Calculated properties

- In4P3As (space group P3m1), +0.8% uniaxial strain along [0001]: vdW-DF3-opt2 volume 26.8 Å³ per atom
- TiAgAl (space group Immm): PET-OMAD-S (machine-learned potential) volume 16.1 Å³ per atom
- CaMgGe (space group P4/nmm): MACE-MPA-0 (machine-learned potential) volume 23.7 Å³ per atom
- RbAg2Cl3 (space group Immm): DFT (LDA) volume 24.1 Å³ per atom
- CuAgZn2 (space group Fm-3m): DFT-PBEsol volume 13.8 Å³ per atom
- ScZn2 (space group P-3m1): PET-OMAD-S (machine-learned potential) volume 16.3 Å³ per atom
- BaSr2Zn (space group P4mm): DFT-r2SCAN volume 44.3 Å³ per atom
- InGa2B2As5 (space group R3m), at 3 GPa: DFT-HSE06 volume 19.4 Å³ per atom
- MgSnZn2Te4 (space group C2/m): DFT-PBEsol volume 25.3 Å³ per atom
- CdY2Ag (space group P4/mmm), +1.2% biaxial strain in the (001) plane: DFT-HSE06 volume 25.7 Å³ per atom
- Cs2HgI (space group Cmcm): DFT (LDA) volume 49.7 Å³ per atom
- Cd2I3Cl3 (space group C2), +3% biaxial strain in the (001) plane: PET-OMAD-S (machine-learned potential) (remark: doubtful: it relaxed to a cell whose proportions differ from the given one's by over 8%) volume 41.7 Å³ per atom